Calculated properties

* Ca2Ag3Ge2 [C2/m]: r2SCAN meta-GGA Ca 3d PDOS at EF (states/eV/Ca atom) 0.27, Ag 4d PDOS at EF (states/eV/Ag atom) 0.043, Ge 4s PDOS at EF (states/eV/Ge atom) 0.025, Ge 4p PDOS at EF (states/eV/Ge atom) 0.40
* Rb4SrCl6 [R-3c, No. 167]: HSE06 hybrid DFT calculated lowest direct bandgap 6.40 eV, calculated Eg (with SOC) 6.36 eV
* PbFeO(BO3) [Pnma]: r²SCAN+U principal component of the electric field gradient at the lead site 20.6 ×10²¹ V/m², lead electric field gradient (EFG) asymmetry parameter 0.92, principal component of the electric field gradient at the iron site -8.36 ×10²¹ V/m², iron electric field gradient (EFG) asymmetry parameter 0.60, principal component of the electric field gradient at the boron site 2.56 ×10²¹ V/m², boron electric field gradient (EFG) asymmetry parameter 0.06
* Ba4NpN5 [I4, No. 79]: r2SCAN meta-GGA N 2p PDOS per atom integrated over occupied states 4.2, N 2p-band center vs. VBM (occupied states) -1.87 eV
* HgMnGa4Se8 [C2, No. 5]: r²SCAN+rVV10 shifted to the HSE06 gap refractive index along the b axis at 589 nm 2.89, refractive index at 589 nm nearly normal to the bc plane 2.93, refractive index nc at 589 nm 2.95
* BaLa2YRu [P4/mmm, No. 123]: r2SCAN meta-GGA ε′(633 nm) 2.3, optical dielectric constant (imaginary part, 633 nm) 17
* K6PbBr8 [R-3, No. 148]: r²SCAN+rVV10 E above hull 32 meV per atom, crystal binding energy relative to isolated atoms 3.13 eV per atom, density 3.46 g/cm³, spin-orbit-corrected formation energy per atom -1.748 eV per atom
* Rb2LaHgF8 [P-1]: r2SCAN meta-GGA Rb 4p PDOS per atom integrated over occupied states 6.0, Rb 4p-band center vs. VBM (occupied states) -7.06 eV, La 5d PDOS per atom integrated over occupied states 0.9, La 5d-band center vs. VBM (occupied states) -2.03 eV, La 4f PDOS per atom integrated over occupied states 0.2, La 4f-band center vs. VBM (occupied states) -1.11 eV
* Li7Fe5O12 [C2, No. 5]: r²SCAN+U shifted to the HSE06 gap calculated offset of the absorption onset above the band gap 0.01 eV, optical absorption edge at 10 μm⁻¹ (direct transitions only) 1.79 eV, absorption coefficient at 589 nm from direct transitions 16 per μm, ideal solar cell efficiency η (thickness L = 0.5 μm, direct absorption) 28.8 %
* BiNiNbO5 [P-1, No. 2]: r²SCAN+U highest spin moment in any atom-centred sphere 1.71 μB
* MgRuIrSi [F-43m]: r2SCAN meta-GGA Drude plasma frequency 6.67 eV, square root of the mean-square Fermi velocity 8.89 ×10⁵ m/s, ρ0λ product 10.4 ×10⁻¹⁶ Ω m²
* ErTmAg2Te4 [Cmm2]: HSE06 hybrid DFT (remark: 4f levels left out) calculated lowest direct bandgap 1.45 eV, calculated Eg (with SOC) 1.35 eV, calculated minimum direct band gap with spin-orbit coupling 1.39 eV
* La3OsCl3 [P21/m]: HSE06 hybrid DFT calculated bandgap energy 0.1 eV
* CsAc(CO3)2 [C2/c, No. 15]: r2SCAN meta-GGA cell volume per atom 17 Å³ per atom
* kappa-Zr9Mo4S: r2SCAN meta-GGA ε2 at 3 eV excluding the intraband (Drude) term 18, ε2 at 5 eV excluding the intraband (Drude) term 10
* KTl4F5 [I4/m, No. 87]: r2SCAN meta-GGA shortest Tl–F bond length 2.44 Å, shortest K–F bond length 2.58 Å